First-principles data

r2SCAN+rVV10 predicts that c-BN(110)/cubic NiAl(110) (remark: an idealized interface; this method failed its lab check) has an inverse areal capacitance of the interface with ions free to relax of -2.2 m²/F and an EOT increase with ions allowed to relax of -0.8 Å.